{"compound": "SiO2(101) (α-cristobalite) with a surface hydroxyl density of 4.9 nm⁻² in the form of single silanols", "system": "etch step (*NH)3SiF + H(g) → (*NH)2SiF• + *NH2 (H• breaking the Si-N back bond, from the N side; NH in place of three of the site's O neighbours), A = 1.63 nm² per surface cell", "method": "r²SCAN+rVV10", "remark": "the saddle covers only part of the step", "Bader charge of the reacting Si atom at the transition state [e]": 2.98, "Bader charge of the reacting N atom at the transition state [e]": -1.77, "Bader charge of the reacting H atom at the transition state [e]": 0.31}
{"compound": "amorphous Si3N4 with surface densities of 4.3 NH2 and 4.3 NH per nm²", "system": "reaction [CH3O3S]* + MoCl5 → Cl* + [CH3O3S]MoCl4 at a full inhibitor layer of methanesulfonic acid (bound by MeSO3H + NH2* → CH3SO3* + NH3; 3.4 per nm²), slab cell with a surface area of 1.16 nm²", "method": "r²SCAN+rVV10", "remark": "one patch of a glass that a learned potential made; the slab has a lower form", "Bader charge of the reacting Si atom at the transition state [e]": 3.11, "Bader charge of the reacting O atom at the transition state [e]": -1.49, "Bader charge of the reacting Mo atom at the transition state [e]": 2.16, "Bader charge of the reacting Cl atom at the transition state [e]": -0.57}